Y4Ni2Si3Ge in Cm | WC (remark: doubtful: it includes the strain energy of another functional's geometry) | mixing energy relative to Y2NiSi2 and Y2NiGe2 in the C2/m structure: 7.204 meV per atom